r²SCAN run on SnZnNi2 (Fm-3m) finished: L* = 71, CIELAB red-green coordinate a* = -9, colour coordinate b* = 1, C* = 10
r²SCAN run on Ni3AsSe (Pmc21) finished: L* = 80, CIELAB red-green coordinate a* = -1, colour coordinate b* = 8, C* = 8
r²SCAN run on GaCoMn2C (P4/mmm) finished: L* = 68, CIELAB red-green coordinate a* = 7, colour coordinate b* = -1, C* = 7
r²SCAN run on Mg6Pt2Au (Immm) finished: L* = 89, CIELAB red-green coordinate a* = 1, colour coordinate b* = -1, C* = 2
r²SCAN run on RhNiMg2 (P4/mmm) finished: L* = 83, CIELAB red-green coordinate a* = -1, colour coordinate b* = 9, C* = 9
r²SCAN run on Au2NiLa5 (Pbam) finished: L* = 83, CIELAB red-green coordinate a* = -3, colour coordinate b* = 13, C* = 14
r²SCAN run on ZnRh5Ni2Y2 (P4/mbm) finished: L* = 83, CIELAB red-green coordinate a* = 2, colour coordinate b* = 6, C* = 6
r²SCAN run on Zr2YB6 (P6/mmm) finished: L* = 74, CIELAB red-green coordinate a* = -4, colour coordinate b* = 2, C* = 5